MoN [Pnma, no. 62], Al diffusing by the vacancy mechanism, on the Mo site, paired with a V_Mo, axes b < c < a, rich limits from the pure elements or spontaneous vacancy formation, competing phases ignored
functional: optB86b-vdW on r2SCAN geometries
remark: the same calculation in r2SCAN missed its lab check; the perfect host can distort, which makes this less sure; a structure wasn't relaxed in its final electronic state; diffusion in real samples may be far faster
activation energy of diffusion with equilibrium vacancies (Mo-rich): 3.62 eV
activation energy of diffusion with equilibrium vacancies (N-rich): 2.55 eV

atomic hydrogen adsorbed on platinum (111)
functional: rev-vdW-DF2
shortest bond from adsorbate H to surface Pt: 1.86 Å

adsorbate-free Si(001)-(2x1), band of the antisymmetric Si-H stretch of SiH2 bonded to C and Ge (one mode per cell) at the reacting site after the step SiH3CH3(g) → SiH2CH3* + H* (at neighbouring atoms of two dimers in one row (bare Si and bare Ge)), simulation cell of 2.4 nm²
functional: DFT-PBEsol
remark: the product may have lower forms
harmonic wavenumber: 2150 cm-1

dissociation C7H6N2 ⇌ C7H5N2⁻ + H⁺ in water, ligand, in any protonation state: benzimidazole
functional: PBE0-D3(BJ)/SMD//B3LYP-D4 with no outer waters and a literature proton hydration energy
remark: the same calculation in ωB97M-V/SMD missed its lab check; the method's mean absolute error on like measurements is 3.8 log units
pKa at 25 °C: 17.9